Simulation summary

1. MgSi₂ (R3̄m, #166), ε_[0001] = +0.8%, uniaxial: DFT-r2SCAN electronic density of states near the Fermi level (within about 0.2 eV) 0.241 states/eV per atom, mean Fermi velocity ⟨v_F⟩ 7.774 10⁵ m/s